Computed values

Within HSE06, tellurium replacing sulfur (site 4 of 4) in a sheet of Hf3TiS4Se4 (1 out of 12) is found to have a theoretical largest gap near EF of 1.087 eV and a theoretical HOMO-LUMO gap of 1.087 eV.

A neutral missing oxygen atom (next to 2 Ti) in Sr4TaTi3O12 in Im-3m (40-atom supercell, elemental reference states) was studied in SevenNet-0 (machine-learned potential), where its formation energy E_f equals 5.73 eV.

Within r2SCAN+rVV10, Mg2Sc2Cu in I4/mmm (remark: doubtful: the average over energy may be far from the value at the Fermi level itself, and can even change the other way) is found to have an average DOS within approximately ±0.4 eV of the Fermi level of 0.755 states/eV per atom.

Within PBEsol, PdGe3P2 in P1 is found to have a volume of 18.4 Å^3/atom.